DFT results

CsRb3Cl4 (space group Im-3m)
functional: MACE-MPA-0 (machine-learned potential)
volume: 33.4 Å³/atom

orthorhombic SiSe2 (space group Ibam), neutral Se interstitial, under +1.5% of biaxial strain in the (100) plane, 36-atom cell
functional: r²SCAN+rVV10
computed widest gap near the Fermi level: 1.732 eV
computed gap between filled and empty levels: 1.732 eV
measured: undoped SiSe2 (phase not stated): band gap 2.4 eV

tetragonal AsCsFe<sub>2</sub>Si (space group I4mm)
functional: MACE-MPA-0 (machine-learned potential)
volume: 22.5 Å³/atom

rhombohedral O<sub>6</sub>SiSnZn<sub>2</sub> (space group R3)
functional: GGA-PBEsol
mean electronic relative permittivity: 4.458
long-wavelength refractive index (mean over directions): 2.111
birefringence (extraordinary less ordinary index): -0.029